DFT results

In2Al4PSb5 (space group P1), neutral In-on-Sb antisite (site 3 of 5), 24-atom cell, from the pure elements by hybrid DFT (HSE06) (remark: doubtful: it includes the strain energy of another functional's geometry) -> formation energy E_f 2.46 eV
Fe6BSi2 (space group P31m, no. 157), neutral silicon vacancy (VSi), 27-atom cell, from the pure elements by N12 (remark: doubtful: it includes the strain energy of another functional's geometry) -> formation energy E_f 3.61 eV
CoIn8 (space group P31m, no. 157), neutral indium vacancy (VIn) (next to 9 In), 27-atom cell, In-rich by DFT (LDA) (remark: doubtful: it includes the strain energy of another functional's geometry) -> formation energy E_f 1.18 eV
In3PAs2 (space group Cm), neutral In interstitial, 36-atom cell, from the pure elements by PET-OMat-S (machine-learned potential) -> formation energy E_f 1.58 eV
W3VS7Te (space group P3m1, no. 156), neutral tungsten vacancy (Vac_{W}) (site 3 of 3), 36-atom cell, from the pure elements by vdW-DF-C09 (remark: doubtful: it includes the strain energy of another functional's geometry) -> formation energy E_f 5.89 eV
Pt3Cu2Al10 (space group C2/m), neutral Al vacancy (site 2 of 5), 45-atom cell, from the pure elements by DFT (PBEsol) -> formation energy E_f 2.32 eV
La3InO3 (space group C2/m, no. 12), neutral oxygen vacancy (VO) (site 3 of 3), 28-atom cell, from the pure elements by DFT (PBEsol) (remark: doubtful: it relaxed to a cell whose proportions differ from the given one's by over 8%) -> formation energy E_f 6.16 eV
Cu14ZnGe (space group Amm2, no. 38), neutral copper vacancy (VCu) (site 2 of 7), 48-atom cell, from the pure elements by DFT (PBEsol) -> formation energy E_f 1.30 eV